DFT results

compound & symmetry & functional & remark & calculated band-gap energy [eV] \\
\hline
TmRuF7 & P21/m & HSE06 & 4f levels left out & 2.6 \\
CuMnGaO$_{4}$ & P4$_{1}$22, no. 91 & HSE06 & - & 0.7 \\
Sr$_{2}$VMoO$_{6}$ & Cmmm, no. 65 & r2SCAN+U & - & 0.4 \\
RbAlCrF$_{6}$ & Imma, no. 74 & HSE06 & - & 3.7 \\